H_i in PdSn4 in P3121 was studied in DFT-r2SCAN, where its E_bind (single H interstitial) equals -0.76 eV, its lattice volume expansion due to a single hydrogen interstitial equals 7.2 Å3 and its change in total magnetic moment of the cell on adding one H atom equals 0.00 Bohr magnetons. Interstitial H in Cu9Mg2GaSn4Te16 in P-42m was studied in r²SCAN+rVV10, where its E_bind (single H interstitial) equals -0.61 eV, its lattice volume expansion due to a single hydrogen interstitial equals -4.9 Å3 and its change in total magnetic moment of the cell on adding one H atom equals 0.00 Bohr magnetons. H_i in Ta7MoN8 in Imm2 was studied in DFT-r2SCAN, where its E_bind (single H interstitial) equals -1.44 eV, its lattice volume expansion due to a single hydrogen interstitial equals 2.8 Å3 and its change in total magnetic moment of the cell on adding one H atom equals 0.00 Bohr magnetons. H_i in TiVC in R-3m was studied in DFT-r2SCAN, where its E_bind (single H interstitial) equals 0.75 eV, its lattice volume expansion due to a single hydrogen interstitial equals 0.0 Å3 and its change in total magnetic moment of the cell on adding one H atom equals 0.00 Bohr magnetons. H_i in Ni4Cu2Be3Si3 in P21 was studied in DFT-r2SCAN, where its E_bind (single H interstitial) equals -0.68 eV, its lattice volume expansion due to a single hydrogen interstitial equals 3.2 Å3 and its change in total magnetic moment of the cell on adding one H atom equals 0.00 Bohr magnetons. H_i in LaTaO4 in C2/c was studied in DFT-r2SCAN, where its E_bind (single H interstitial) equals -1.88 eV, its lattice volume expansion due to a single hydrogen interstitial equals 2.4 Å3 and its change in total magnetic moment of the cell on adding one H atom equals 1 Bohr magnetons. Within DFT-r2SCAN, H_i in Zr6Pd16Al7 in Fm-3m is found to have an E_bind (single H interstitial) of 0.75 eV, a lattice volume expansion due to a single hydrogen interstitial of -0.4 Å3 and a change in total magnetic moment of the cell on adding one H atom of 0.00 Bohr magnetons. Within DFT-r2SCAN, H_i in Lu6ThZr20C26 in Fm-3m is found to have an E_bind (single H interstitial) of 1.47 eV, a lattice volume expansion due to a single hydrogen interstitial of -0.2 Å3 and a change in total magnetic moment of the cell on adding one H atom of 0.00 Bohr magnetons. Interstitial H in Zr4TiN5 in I4/m was studied in DFT-r2SCAN, where its E_bind (single H interstitial) equals -1.47 eV, its lattice volume expansion due to a single hydrogen interstitial equals 2.5 Å3 and its change in total magnetic moment of the cell on adding one H atom equals 0.00 Bohr magnetons. Within DFT-r2SCAN, H_i in LaTh3Al8 in Pmmn is found to have an E_bind (single H interstitial) of 0.99 eV, a lattice volume expansion due to a single hydrogen interstitial of 1.8 Å3 and a change in total magnetic moment of the cell on adding one H atom of -0.72 Bohr magnetons. H_i in Lu2PtSi3 in P6/mmm was studied in DFT-r2SCAN, where its E_bind (single H interstitial) equals 0.01 eV, its lattice volume expansion due to a single hydrogen interstitial equals 1.8 Å3 and its change in total magnetic moment of the cell on adding one H atom equals 0.00 Bohr magnetons. Within DFT-r2SCAN, interstitial H in MoTcGe2Si2 in P21/c is found to have an E_bind (single H interstitial) of -1.13 eV, a lattice volume expansion due to a single hydrogen interstitial of 3.0 Å3 and a change in total magnetic moment of the cell on adding one H atom of 0.00 Bohr magnetons. H_i in Li3Ru2IrAl6 in P-3m1 was studied in DFT-r2SCAN, where its E_bind (single H interstitial) equals -0.49 eV, its lattice volume expansion due to a single hydrogen interstitial equals 3.6 Å3 and its change in total magnetic moment of the cell on adding one H atom equals 0.00 Bohr magnetons. Within DFT-r2SCAN, H_i in TiTaC2 in R-3m is found to have an E_bind (single H interstitial) of -1.39 eV, a lattice volume expansion due to a single hydrogen interstitial of 2.7 Å3 and a change in total magnetic moment of the cell on adding one H atom of 0.00 Bohr magnetons. Within DFT-r2SCAN, interstitial H in La2PdGa in P21/m is found to have an E_bind (single H interstitial) of 0.79 eV, a lattice volume expansion due to a single hydrogen interstitial of 1.6 Å3 and a change in total magnetic moment of the cell on adding one H atom of 0.00 Bohr magnetons. Within DFT-r2SCAN, H_i in ordered Hf0.2Ti0.8N in I4/m is found to have an E_bind (single H interstitial) of -2.20 eV, a lattice volume expansion due to a single hydrogen interstitial of 2.9 Å3 and a change in total magnetic moment of the cell on adding one H atom of 0.00 Bohr magnetons.